Calculations on MgZn₇O₈ (No. 5) with r2SCAN meta-GGA yield a cell parameter a of 10.18 Å, a unit cell dimension b of 4.553 Å and a unit-cell parameter c of 9.105 Å.

Calculations on the S_O defect (site 2 of 2) in La₃BiO₆ (No. 148) (on 1 of 24 sublattice sites) with r²SCAN+D3(BJ) (remark: doubtful: it includes the strain energy of another functional's geometry) yield a substitution energy E_sub of 1.67 eV.

Calculations on a (100)-oriented surface of VW₈ (No. 139) (14.1 Å slab) with MACE-MPA-0 (machine-learned potential) yield a surface energy per unit area of 4.17 J/m².

Calculations on a (100)-oriented surface of ThRuSi₃ (No. 107) (6.3 Å slab) with r2SCAN meta-GGA yield a work function of 4.01 eV.

Calculations on Ga₁₄SiAl₅B₅As₂₅ (No. 8) with HSE06 hybrid DFT yield a calculated largest gap near E_F of 1.267 eV and a calculated HOMO-LUMO gap of 0.000 eV.

Calculations on a two-dimensional structure of Hf₂Sn₃S₉Se (No. 8) (1L) with HSEsol yield a valence band maximum below the vacuum level of 6.93 eV.

Calculations on In₂Ga₂PSb₃ (No. 156) with PET-OMat-S (machine-learned potential) yield a lowest Γ-point phonon frequency excluding acoustic modes (imaginary reported as negative) of 29.98 cm⁻¹.

With r²SCAN+rVV10, we obtain for Ru substituting for Co in Co2AlSi2 (P-3m1) (1 in 12) a substitution energy E_sub of 0.37 eV.

Calculations on W₃SiGe₅ (No. 5) with DFT (PBEsol) yield an aggregate shear-wave velocity V_S of 3.098 km/s and a Θ_D (elastic) of 418.6 K.

Calculations on TaMoN₂ (No. 187) with BEEF-vdW yield an average DOS within approximately ±0.2 eV of the Fermi level of 0.379 states/eV per atom.

With r2SCAN meta-GGA, we obtain for the neutral Te_Se defect in Zn₄SeTe₃ (No. 156) (32-atom supercell) a calculated largest gap near E_F of 1.297 eV and a calculated HOMO-LUMO gap of 1.297 eV.

With HISS, we obtain for a (100)-oriented surface of K₂HgGeSe₄ (No. 121) (4.0 Å slab) a valence band maximum below the vacuum level of 6.13 eV.

Calculations on K substituting for Rb in Cs4RbCuO2Se (P4/mmm) (1 in 4) with MACE-MPA-0 (machine-learned potential) yield a substitution energy E_sub of 0.02 eV.

Calculations on Hf₂SnS₅Se (No. 8) with B1WC (remark: doubtful: it includes the strain energy of another functional's geometry) yield an alloy formation enthalpy from the Cm parent compounds Hf₃S₅Se and Sn₃S₅Se of 22.12 meV/atom.

With HSE06 hybrid DFT, we obtain for a (100)-oriented surface of K₂CuVSe₄ (No. 70) (4.2 Å slab) a calculated band gap E_g of 1.38 eV.

With DFT (PBEsol), we obtain for the Te_As defect in a sheet of AsP₃ (on 1 of 12 sublattice sites) (remark: doubtful) a CBM depth below vacuum of 4.42 eV.